Computed values

Calculations on decomposition of adsorbed Ti(NH₂)Cl to adsorbed TiCl and adsorbed NH₂ on N/Ti-terminated TiN(100) with rev-vdW-DF2 yield a titanium-nitrogen distance in the activated complex (bond being broken) of 3.19 angstrom, an imaginary frequency of the transition state (magnitude, rigid slab) of 101 cm⁻¹, a net atomic Bader charges summed over the adsorbate in the transition state of -0.33 e and a zero-point energy correction to the forward activation energy of -0.01 eV.